Calculated properties

According to HSE06, tetragonal P42/nmc HfO2 with Ba substituting 3.12% of the cation sites and charge-compensating vacancies on 1.56% of the O sites (zero stress, one Hf31BaO63 special quasirandom structure (SQS)) (remark: not checked against measurements; the tetragonal cell is distorted, and is tetragonal only on average) has a mean optical permittivity of 4.43.

At the PBEsol level, 12.5 cat.% Gd + 6.25 cat.% Ti co-doped tetragonal Hf0.5Zr0.5O2 (P42/nmc) with compensating O vacancies on 3.12% of O sites (zero stress, one Hf13Zr13Gd4Ti2O62 special quasirandom structure (SQS)) (remark: not checked against measurements; the tetragonal cell is distorted, and is tetragonal only on average) shows a mean optical permittivity of 5.26.